Calculated properties

low-cristobalite SiO2 (101) facet terminated by single silanols at 4.9/nm², C atom (in C6H20HfN3O3Sn; bonded to 3 H and N; C-N 1.47 Å; one of 2 alike) of the adsorbed product of the step Sn-O-H* + Hf(NMe2)4 → Sn-O-Hf(NMe2)3* + HNMe2 (earlier: SnCl4 binds at O-H and loses Cl as HCl, then H2O replaces the grafted group's Cl with OH, releasing HCl (three times)), surface concentration Γ = 0.61 nm⁻² by r2SCAN ΔSCF on r2SCAN+rVV10 geometries (remark: not checked against measurements; the product may have lower forms) → C 1s CLS referenced to C bonded to 3 H and N in free Hf(NMe2)4, average of 8 like atoms 0.71 eV, initial-state part of the C 1s shift relative to C bonded to 3 H and N in gaseous Hf(NMe2)4, a mean over 8 such atoms 1.29 eV, ΔBE_final(C 1s) vs. gas-phase TDMAHf, C with 3 H and N neighbours, mean over 8 such atoms -0.58 eV